Simulation summary

* monoclinic zirconium trisulfide (ZrS3) in P21/m, No. 11: rev-vdW-DF2 volume 20.8 Å³ per atom